W2Mo2S2Te5Se (Cm), +1.5% biaxial strain in the (001) plane by rev-vdW-DF2 → directional harmonic mean hole mass ⟨1/mh*⟩⁻¹ 1.702 m_0, strain energy 5.343 meV/atom, mean in-plane stress (negative in compression) 2.454 GPa
trigonal Pt₂Al₃ (P-3m1), +1% strain applied along the [11-20] axis by EV93 → density of states N(E) averaged over approximately EF ± 0.2 eV 0.175 states/eV per atom
HfMn3Ga8 (P3m1) by r2SCAN → R(589 nm) 66.19 %, real refractive index (589 nm) 3.568, imaginary part of the refractive index at 589 nm 4.620, real refractive index (193 nm) 0.826, imaginary part of the refractive index at 193 nm 2.674
monoclinic SnAu₂SbBi₂ (Cm), under 2 GPa pressure by HISS+SOC → calculated E_gap 0.0 eV